{"formula": "amorphous SiO2 bearing 4.1 silicon-bound CH3 groups per square nanometer", "case": "surface C atom (bonded to 3 H, and to F of the adsorbate; 1.4 Å below the adsorbate-free surface's top heavy atom) beside reacted XeF2 (split into Xe (with no bond to the surface), CH3F (with CH3 from the slab, with no bond to the surface) and F (on Si)), adsorption density 0.69 nm⁻²", "xc": "r2SCAN on r2SCAN+rVV10 geometries", "remark": "one small patch, and a learned potential made the glass; other products may be lower", "ground-state partial charge on C from Bader analysis [e]": 0.51, "Bader charge on C in the core-hole state, including the charge of the hole [e]": -0.46}
{"formula": "bare Ru(0001)", "case": "C atom (bonded to 3 H and C) of intact adsorbed BuSH, coverage 0.99 per nm²", "xc": "r2SCAN on r2SCAN+rVV10 geometries", "remark": "at best metastable, as a reacted form is lower", "ground-state partial charge on C from Bader analysis [e]": 0.07}